Calculated properties

crystal; theory; decimal logarithm of the random telegraph signal noise in µV
isolated tin in 2-nm-thick HfO2 atop 1.3-nm-thick SiO2; HSE06 trap levels in a Markov noise model with charge-sheet steps; 1.96